DFT results

With MACE-MPA-0 (machine-learned potential), we obtain for Zr3TiN (Pm-3m) a lowest optical phonon at the zone centre (negative if imaginary) of 123.0 cm⁻¹.

With r2SCAN meta-GGA, we obtain for TaFe4Hg (F-43m) a density of 12.15 g/cm³, a mean distance to the nearest neighbour of 2.572 Å, a lattice constant a of 6.915 Å and a mean distance from the Hg site to its 16 nearest neighbours of 2.900 Å.

Calculations on GaB2NP2 (P3m1) with DFT-LDA yield a hole mass (harmonic mean over directions) of 0.379 m_e.

Calculations on LuAu2Sn (Fm-3m) with DFT-LDA yield a density of states within about 0.4 eV of the Fermi level of 0.339 states/eV per atom.

Calculations on BaHgSb2 (P4/nmm) with HSE06 hybrid DFT (remark: doubtful: it includes the strain energy of another functional's geometry) yield a formation energy of -0.61 eV per atom.

With DFT (PBEsol), we obtain for Cu2Al3 (I4/mmm) a volume of 13.7 Å³ per atom.

With DFT (PBEsol), we obtain for rock-salt zinc polonide a density of states within about 0.2 eV of the Fermi level of 0.553 states/eV per atom, a mean Fermi velocity of 7.791 10⁵ m/s, a shear modulus (Hill average) of 19.51 GPa, a Young's modulus (Hill average) of 52.57 GPa, an energy relative to the zinc blende structure of 164.5 meV/atom and a Poisson's ratio (Hill average) of 0.347.

With DFT (PBEsol), we obtain for SrPbH6 (R-3) a density of states within about 0.2 eV of the Fermi level of 0.071 states/eV per atom, a shear modulus (Hill average) of 17.32 GPa, a Young's modulus (Hill average) of 43.00 GPa, an elastic constant C11 of 53.65 GPa, an elastic constant C12 of -0.19 GPa and an elastic constant C13 of 11.36 GPa.

Calculations on CrV2Te4 (Cm) with DFT (PBEsol) yield a mean distance from the Cr site to its 8 nearest neighbours of 2.819 Å.

With r2SCAN meta-GGA, we obtain for Cd3BiCl3 (Pm) (remark: doubtful: the cells may differ in a second way, such as a distortion that only some of them made, so their differences needn't come from the stated change) a hole mass (harmonic mean over directions) of 0.245 m_e, a shear modulus (Hill average) of 5.91 GPa and a Young's modulus (Hill average) of 15.48 GPa.

Calculations on Mg2SeS (P-4m2) (under uniaxial strain of -1% in the [100] direction) with GLLB-SC (remark: doubtful) yield a hole mass (harmonic mean over directions) of 0.756 m_e.

Calculations on C28H24N2O4S4 (P-1) with HLE16 yield an electron effective mass of 2.79 electron masses.

Calculations on Pt2SiGe2 (R3m) with SCAN yield a density of states within about 0.2 eV of the Fermi level of 0.440 states/eV per atom.

With r2SCAN meta-GGA, we obtain for SrTiPb2O6 (P4mm) (remark: doubtful) a hole mass (harmonic mean over directions) of 0.824 m_e.

Calculations on magnesium antimonate (P-31m) with r2SCAN meta-GGA yield a shear modulus (Hill average) of 71.70 GPa, a Young's modulus (Hill average) of 182.1 GPa, an elastic constant C11 of 308.8 GPa, an elastic constant C12 of 133.6 GPa and an elastic constant C13 of 62.49 GPa.

With DFT (PBEsol), we obtain for scandium niobate (Cmmm) (under uniaxial strain of +1.6% in the [100] direction) a lowest optical phonon at the zone centre (negative if imaginary) of -85.58 cm⁻¹, a mean electronic relative permittivity of 5.851 and a long-wavelength refractive index (mean over directions) of 2.419.

With DFT (PBEsol), we obtain for silver indium sulfide (P3m1) (in the AgInSe2 lattice) a lowest optical phonon at the zone centre (negative if imaginary) of 40.59 cm⁻¹.

Calculations on Pt3Rh2Al (Cmmm) with DFT (PBEsol) yield a density of states within about 0.4 eV of the Fermi level of 1.114 states/eV per atom, a shear modulus (Hill average) of 102.0 GPa, a Young's modulus (Hill average) of 270.6 GPa, a Poisson's ratio (Hill average) of 0.326, a longitudinal speed of sound in a polycrystal of 4.986 km/s and a transverse speed of sound in a polycrystal of 2.534 km/s.

With HSE06 hybrid DFT, we obtain for TaNb4Mo5 (P4/mmm) (remark: doubtful) a density of states within about 0.2 eV of the Fermi level of 0.535 states/eV per atom.

Calculations on Pb2ZnS3 (Immm) with LAK yield an electron effective mass of 0.27 electron masses.

Calculations on KAlSe2 (I-42d) (at 4 GPa) with MN15 yield a theoretical band gap of 5.10 eV.

Calculations on Rh2Ag (P-3m1) with PBEsol+SOC yield a density of states within about 0.2 eV of the Fermi level of 1.168 states/eV per atom.

With TASK, we obtain for Gd6UO12 (R-3) a magnetic moment of 2.21 μB per atom.

With PET-OMat-S+D3(BJ) (machine-learned potential), we obtain for N (P63/mmc) (-2% biaxial strain in the (0001) plane) an energy relative to the unstrained cell of 0.440 meV/atom and a mean in-plane stress, positive in tension of -0.198 GPa.

With rMS-RPBEl, we obtain for zinc-blende SiSn a hole mass (harmonic mean over directions) of 0.107 m_e.

Calculations on La8In6AlTl (Fmm2) with TM yield a density of states within about 0.4 eV of the Fermi level of 1.234 states/eV per atom.

With MACE-MPA-0 (machine-learned potential), we obtain for CuHgScTe3 (Cm) a lowest optical phonon at the zone centre (negative if imaginary) of 29.03 cm⁻¹.

With Hartree-Fock, we obtain for ZrTiSnS6 (R-3) (R-3 order with 0% unlike pairs) (remark: doubtful: it includes the strain energy of another functional's geometry) an energy relative to the R3 order of -14.39 meV/atom.

Calculations on Mg2HfBiO6 (R3) with SevenNet-0 (machine-learned potential) yield an elastic constant C44 of 63.98 GPa, a Poisson's ratio (Hill average) of 0.287, a longitudinal speed of sound in a polycrystal of 5.411 km/s, a transverse speed of sound in a polycrystal of 2.959 km/s and an elastic Debye temperature of 424.5 K.

Calculations on Mg4TeSeS10 (P-1) with DFT (PBEsol) yield a density of states within about 0.4 eV of the Fermi level of 0.241 states/eV per atom.

With rMS-RPBEl, we obtain for MnTi2Se4 (C2/m) (parallel spins) a theoretical band gap of 0.00 eV.

Calculations on HfAlN (P4/nmm) with BEEF-vdW yield a density of states within about 0.2 eV of the Fermi level of 0.308 states/eV per atom, a shear modulus (Hill average) of 85.51 GPa, a Young's modulus (Hill average) of 211.6 GPa, an elastic constant C11 of 321.3 GPa, an elastic constant C12 of 138.0 GPa and an elastic constant C13 of 74.85 GPa.